Simulation summary

With DFT-PBEsol, we obtain for the band of the Si-O stretch of OH bonded to Si (mixed with the motion of the slab's own bonds; the lower in wavenumber of 2 such; 4 modes per cell) at the reacting site before the step O-H* + SiMe2(NMe2)2 → O-SiMe(NMe2)2* + CH4 on SiO2 (amorphous, surface OH: 4.1 nm⁻²) (simulation cell of 1.5 nm²) (remark: such values missed their lab check in r2SCAN+rVV10; one small patch, and a learned potential made the glass) an intensity-weighted centroid of the harmonic frequencies of 944 cm^-1.